DFT results

Task: estimate the DFT (LDA) result for a Ga2Te3 monolayer (α-In2Se3 prototype) (in a form with both metals fourfold, on its own relaxed lattice) (remark: not checked against measurements; rough, as the gap is nearly or fully closed; the gap closes away from the polar form, so it's sensitive to the k-mesh; the polar form is unstable).
Answer: energy measured from that of the polar configuration -46.44 meV per 5-atom cell

Task: estimate the DD-PBE0 result for amorphous gallium zinc oxide (2:1 Ga:Zn) with one O replaced by N (at the oxygen site bound to gallium at 1.80 and 1.84 Å and to zinc at 2.13 Å before defect formation) (remark: a learned potential made the glass; not checked against measurements, and a related check on crystals missed; a single hole may be bound too weakly; one site in one model; includes a lasting rearrangement of the glass).
Answer: transition level ε(+/0) measured down from the CBM 2.03 eV, transition level ε(0/-) measured down from the CBM 1.89 eV, transition level ε(+/0) measured from the VBM 2.20 eV and transition level ε(0/-) measured from the VBM 2.35 eV

Q: What does ωB97M-V/SMD//B3LYP-D4 give for Al–As bond scission in Al(OH)2(H2O)-AsH2, a molecular model of AlAs, via acidic hydrolysis with H3O⁺ in water (3 additional explicit water molecules, 1 M etchant, hydrolysis) (remark: this method missed its lab check; the change with temperature is unreliable; the metal has fewer neighbors than in many solids, so may react far more easily than its film; the metal may hold too few waters; ωB97M-V's barriers on metals are below measured ones)?
A: The overall free-energy barrier ΔG‡ (80 °C, largest climb from the reactants or any earlier minimum) is 43.3 kJ/mol, the log10 of the per-bond transition state theory rate in s⁻¹ at 80 °C in 1 M etchant is 6.5, the overall free-energy barrier ΔG‡ (160 °C, largest climb from the reactants or any earlier minimum) is 59.7 kJ/mol and the log10 of the per-bond transition state theory rate in s⁻¹ at 160 °C in 1 M etchant is 5.8.

Q: What does harmonic transition-state theory on r2SCAN+rVV10//rev-vdW-DF2 give for AlH(CH3)2(a) → AlH(CH3)(a) + CH3(a) at the Al-terminated Ni2Al3(10-11) surface (remark: the same calculation in rev-vdW-DF2 missed its lab check on barriers)?
A: The log10 of the forward rate coefficient in s⁻¹ at 200 °C is 11.1, the log10 of the forward rate coefficient in s⁻¹ at 300 °C is 11.2, the log10 of the forward rate coefficient in s⁻¹ at 400 °C is 11.3, the log10 of the backward rate constant in site⁻¹ s⁻¹ at 300 °C and unit coverages is 6.2 and the log10 of the reactive sticking coefficient at 300 °C is 0.0.

Task: estimate the DFT-r2SCAN result for the (Y_{Hf}–V_{O}) defect complex in monoclinic hafnia (charge state +1, at the O site coordinated by 3 Hf at 2.04–2.14 Å).
Answer: Q_O (Bader, single atom at r = 4.5 Å from the defect centre) -1.33 e, Q_O (Bader, single atom at r = 4.7 Å from the defect centre) -1.36 e, Q_O (Bader, single atom at r = 5.1 Å from the defect centre) -1.33 e and Q_Hf (Bader, single atom at r = 5.2 Å from the defect centre) 2.65 e

Q: What does RPBE on r2SCAN geometries give for Rh on Si's site in TiSi2 [Cmcm] (the lowest of the inequivalent sites) (remark: not checked against measurements)?
A: The dissolution energy of Rh with elemental bulk Rh and Si as reference states is -0.83 eV.

Task: estimate the RPBE//rev-vdW-DF2 result for Pt(CH3)2(CO)2 adsorbed on the Pt (111) facet (remark: the same calculation in rev-vdW-DF2 missed its lab check).
Answer: adsorption energy E_ads (negative = bound) -1.11 eV and formation energy w.r.t. Pt(s) + CH4(g) + H2O(g) + H2(g) 5.03 eV

Q: What does DFT-r2SCAN give for an O atom (bonded to 2 In and 1 Zn; 3.02 Å from the defect) at interstitial H (charge +1; as a hydroxyl; nearest metals Zn at 2.5 Å, In at 2.6 Å, In at 2.7 Å, In at 3.1 Å and Zn at 3.1 Å) in amorphous In-Zn oxide (In:Zn = 2:1) (remark: not checked against measurements; a learned potential made the glass; includes a lasting rearrangement of the glass; without the cell's charged background, about 0.2 eV higher per unit of positive charge; with the core hole its sign may differ)?
A: The O 1s binding energy shift without final-state effects, relative to the O average in the defect-free film is -0.17 eV and the initial-state chemical shift of the O 1s XPS binding energy from the same atom's defect-free value is 0.01 eV.